Computed values

[r²SCAN] TiPt2Al4 [R-3m], +1.5% biaxial strain in the (11-20) plane, other dimensions held: N(E) within ~0.2 eV of E_F = 0.463 states/eV per atom, spin polarization around the Fermi energy = 57.54 %, maximum atom-resolved spin moment = 0.752 μ_B, energy relative to the unstrained structure = 6.809 meV atom⁻¹, mean in-plane normal stress in the tension-positive convention = 4.771 GPa
[HSE06] BaSrSbI [R3m, No. 160]: computed E_g = 1.74 eV